Computed values

InGaN2 (Pmc2_1), (120) face / DFT-r2SCAN / surface energy 1.64 J m-2
K2TaNbTe4 (P-6m2), (10-12) face / r2SCAN+rVV10 (remark: may be polar) / surface energy 0.47 J m-2
TiW2O5(PO4)2 (P2_1) / r2SCAN+U / K_0 63 GPa
Fr3SbTe3 (C2/c) / r2SCAN+D4 / volume 49.1 Å^3/atom